At the DD-PBE0 on HSE06 geometries level, a defect pair of Fe substituting for Ga and the N vacancy in wurtzite gallium nitride (P63mc, hexagonal) (charge +2, spin 2, about Cs symmetry, nucleus: Ga with 3 N at 1.87 to 1.88 Å, 3.66 Å from the atom with the most spin) (remark: the isotropic part lacks core polarization) shows a ⁶⁹Ga isotropic hyperfine coupling of 3.84 MHz and a b(⁶⁹Ga) (axial hf term, A∥ = a + 2b) of -1.08 MHz. According to r²SCAN on HSE06 geometries, Si on Ga's site next to a vacancy of Ga in beta-Ga2O3 (C2/m) (charge -1, spin 1/2, on the Ga site with 4 O at a mean 1.84 Å and the Ga site with 4 O at a mean 1.84 Å, about Cs symmetry, nucleus: Ga with 6 O at 1.91 to 2.12 Å, 2.01 Å from the atom with the most spin) (remark: this charge is never the stable one; the isotropic part lacks core polarization; in a test radical the isotropic part was over 25% off the all-electron value) has a ⁶⁹Ga isotropic hyperfine coupling of -82.8 MHz and a b(⁶⁹Ga) (axial hf term, A∥ = a + 2b) of 0.45 MHz.